* hafnium zirconium oxide (HfZrO4) (space group Cmmm), Hf-site Na (Na(Hf)): r2SCAN meta-GGA no. of unpaired e⁻ (charge -1) 0.0, no. of unpaired e⁻ (charge -2) 1, no. of unpaired e⁻ (charge -3) 0.0
* hexagonal BN, F interstitial (F(i)): r2SCAN+rVV10 (remark: a lower state may be missing) no. of unpaired e⁻ (charge 0) 1, no. of unpaired e⁻ (charge -1) 0.0